Simulation summary

| crystal | space group | method | remark | result |
|---|---|---|---|---|
| Na4BiInO6 | C2 | r²SCAN | - | elastic stiffness C44 39.8 GPa; elastic stiffness C55 42.6 GPa; elastic stiffness C66 61.6 GPa; elastic stiffness C15 6.0 GPa; elastic stiffness C25 -1.0 GPa; elastic stiffness C35 2.4 GPa |
| C12H4N2S2 | P-1, no. 2 | r2SCAN+rVV10 | - | elastic stiffness C44 2.9 GPa; elastic stiffness C55 3.3 GPa; elastic stiffness C66 8.6 GPa; elastic stiffness C14 0.6 GPa; elastic stiffness C15 0.3 GPa; elastic stiffness C16 -0.3 GPa |
| Tl4GeS4 | Cc, no. 9 | r2SCAN+rVV10 | - | elastic stiffness C46 2.2 GPa |
| Rh3Pt4Zn2 | C2/m, no. 12 | r²SCAN | - | elastic stiffness C11 341 GPa; elastic stiffness C12 188 GPa; elastic stiffness C13 152 GPa; elastic stiffness C22 314 GPa; elastic stiffness C23 199 GPa; elastic stiffness C33 338 GPa |
| Ca8BiSb5 | I-4 | r2SCAN+rVV10 | - | elastic stiffness C11 79.5 GPa; elastic stiffness C12 23.7 GPa; elastic stiffness C13 22.4 GPa; elastic stiffness C33 84.8 GPa; elastic stiffness C44 17.1 GPa; elastic stiffness C66 14.6 GPa |
| NiNb2O6 (nickel niobate) | C2/m, no. 12 | r2SCAN+U | - | elastic stiffness C44 70.1 GPa; elastic stiffness C55 115 GPa; elastic stiffness C66 64.9 GPa; elastic stiffness C15 22.9 GPa; elastic stiffness C25 50.2 GPa; elastic stiffness C35 31.3 GPa |
| SrSb2F12 | C2 | r2SCAN+rVV10 | - | elastic stiffness C11 20.8 GPa; elastic stiffness C12 12.4 GPa; elastic stiffness C13 13.1 GPa; elastic stiffness C22 22.2 GPa; elastic stiffness C23 11.9 GPa; elastic stiffness C33 36.6 GPa |
| TlScP2S6 | Fdd2 | r2SCAN+rVV10 | elastically unstable | elastic stiffness C11 14.9 GPa; elastic stiffness C12 12.0 GPa; elastic stiffness C13 20.3 GPa; elastic stiffness C22 21.8 GPa; elastic stiffness C23 14.5 GPa; elastic stiffness C33 58.4 GPa |
| MnAl2Se2S2 | C2, no. 5 | r²SCAN | - | elastic stiffness C44 34.2 GPa; elastic stiffness C55 16.2 GPa; elastic stiffness C66 33.9 GPa; elastic stiffness C15 -2.5 GPa; elastic stiffness C25 -0.4 GPa; elastic stiffness C35 2.1 GPa |
| Sr3LaPd8 | R3m, no. 160 | r²SCAN | - | elastic stiffness C11 144 GPa; elastic stiffness C12 73.9 GPa; elastic stiffness C13 67.7 GPa; elastic stiffness C33 150 GPa; elastic stiffness C44 27.5 GPa; elastic stiffness C14 -8.6 GPa |
| cubic GdNiSb | - | r²SCAN | - | elastic stiffness C11 202 GPa; elastic stiffness C12 42.0 GPa; elastic stiffness C44 45.4 GPa |
| MgPt2Ge | Cmcm | r²SCAN | - | elastic stiffness C44 64.0 GPa; elastic stiffness C55 36.2 GPa; elastic stiffness C66 54.5 GPa |
| Y6Ge2AsTe3 | C2/m, no. 12 | r2SCAN+rVV10 | - | elastic stiffness C46 -7.6 GPa |
| HfPdZn4 | P6/mmm, no. 191 | r²SCAN | - | elastic stiffness C11 229 GPa; elastic stiffness C12 80.9 GPa; elastic stiffness C13 86.5 GPa; elastic stiffness C33 208 GPa; elastic stiffness C44 43.7 GPa |
| WN (tungsten mononitride) | Cm, no. 8 | r²SCAN | - | elastic stiffness C11 672 GPa; elastic stiffness C12 244 GPa; elastic stiffness C13 206 GPa; elastic stiffness C22 589 GPa; elastic stiffness C23 215 GPa; elastic stiffness C33 662 GPa |
| TaNi2Pt6 | C2/m | r²SCAN | - | elastic stiffness C46 7.1 GPa |